r²SCAN+D3(BJ) run on InSc₃N₄ in P6̄m2, [112̄0]–[0001] shear strain: +0.75% finished: m_e* = 0.29 mₑ
PBE+D3(BJ) run on Al₄Te₂SeS in P3m1 finished: m_e* = 0.54 mₑ
DFT-PBEsol run on KLaHfPbO₆ in F4̄3m finished: m_e* = 0.43 mₑ
DFT-PBE run on ScAl₃N₄ in Cm, +2% equibiaxial strain in (100) finished: m_e* = 0.30 mₑ
vdW-DF-cx run on Al₈Te₂Se₃S₃ in Cm, -2.25% equibiaxial strain in (100) finished: m_e* = 0.47 mₑ
DFT-PBEsol run on Sn2GeSiO8 in Cmmm, -3% uniaxial strain along [010], other dimensions held finished: m_e* = 0.24 mₑ
DFT-PBE run on Ge₂As₂Te₅ in P3̄m1 finished: m_e* = 0.08 mₑ
DFT-PBE run on GeSn₅N₈ in I4̄ (remark: doubtful: the gap is so narrow that the bands may be inverted) finished: m_e* = 0.11 mₑ
DFT-r2SCAN run on wurtzite-derived ZnSiN₂, -0.5% equibiaxial strain in (001) finished: m_e* = 0.35 mₑ
DFT-PBE run on Na2BiSbO6 in R3, +2% biaxial strain in the (0001) plane, other dimensions held finished: m_e* = 0.41 mₑ
DFT-PBE run on Na₂TaNbO₆ in P4/mmm, -4.5% [100] uniaxial strain (remark: doubtful) finished: m_e* = 0.40 mₑ
DFT-PBEsol run on TaVNb2O10 in Cm, at 2.5 GPa (remark: doubtful) finished: m_e* = 0.63 mₑ